## cubic VZn₇ in #225
PBEsol+DMFT results
largest lasting magnetic moment of any d shell in the paramagnetic regime: 1.430 Bohr magnetons
maximum equal-time d-shell moment: 2.463 Bohr magnetons

## orthorhombic RhPd₅Au₃ in #44
r2SCAN results
D_calc: 14.35 g/cc
mean nearest-neighbour (NN) spacing: 2.786 Å
lattice parameter along the a axis: 3.949 Å
lattice constant b: 8.491 Å
cell parameter along the c axis: 8.463 Å
average distance from Pd to its 12 nearest neighbors: 2.816 Å

## orthorhombic TeO₂ in #19, Ni_{Te} defect, 25% Ni substitution
r2SCAN results
average bond length at the dopant site (4 nearest neighbors): 2.025 Å
atomic volume change ΔΩ/Ω0: -18.26 %

## orthorhombic Ti₅Ge in #65, (100) slab, t_film = 5.8 Å
r2SCAN results
D(E) averaged from about 0.2 eV below to about 0.2 eV above EF: 1.118 states/eV per atom

## FeSi-type PtAl, Ga_{Pt} defect, 1/16 substitution
r2SCAN results
D(E) averaged from about 0.4 eV below to about 0.4 eV above EF: 0.190 states/eV per atom

## tetragonal SnGe₂Si₁₃ in #111, In_{Ge} defect (site 1 of 2), 1/4 substitution
LMBJ results
remark: doubtful
total magnetization of the cell: 0.333 Bohr magnetons
max. atomic spin moment ms: 0.037 Bohr magnetons

## Ta₂AlC MAX phase, (101̄0) slab, t_film = 8.0 Å
r2SCAN results
mean nearest-neighbour (NN) spacing: 2.279 Å
film thickness (nucleus to nucleus): 6.924 Å
shortest interatomic contact: 2.124 Å

## tetragonal Hf₂CN in #141, S_{N} defect, 1/8 substitution
PBEsol results
substitution energy E_sub: 2.23 eV

## tetragonal Y₂ZrP₃ in #139, (100) slab, t_film = 9.7 Å
LDA results
work function Φ: 3.93 eV

## orthorhombic Zr₂Ti₄VN₇ in #44
HSE06 results
remark: doubtful: it includes the strain energy of another functional's geometry
ΔHf: -1.65 eV per atom

## tetragonal CsSrF₃ in #127, neutral Cs_{Sr} defect, supercell size: 40 atoms, reference: pure elements
PBEsol results
energy of formation: 7.14 eV

## Ti2WGa2 in P4/mbm
r2SCAN results
D_calc: 8.940 g/cc
mean nearest-neighbour (NN) spacing: 2.517 Å
lattice parameter along the a axis: 6.763 Å
cell parameter along the c axis: 3.404 Å
average distance from W to its 4 nearest neighbors: 2.664 Å

## rhombohedral NaLa₂TaO₆ in #146
B3PW91 results
theoretical widest DOS gap near the Fermi level EF: 6.141 eV
theoretical HOMO-LUMO gap: 6.141 eV

## tetragonal FeCoPt₄Ni₂ in #139
HSE12s results
remark: doubtful: the cells may be in different spin or electronic states, so their differences needn't come from the stated change
magnetization M: 1.15 μB per atom

## rhombohedral KHS in #160, (112̄0) slab, t_film = 9.8 Å
HSE06 results
film thickness (nucleus to nucleus): 8.606 Å
shortest interatomic contact: 1.345 Å

## triclinic Li₅CuO₄ in #2, (100) slab, t_film = 6.6 Å
HSE06 results
mean nearest-neighbour (NN) spacing: 1.856 Å
film thickness (nucleus to nucleus): 5.141 Å
shortest interatomic contact: 1.796 Å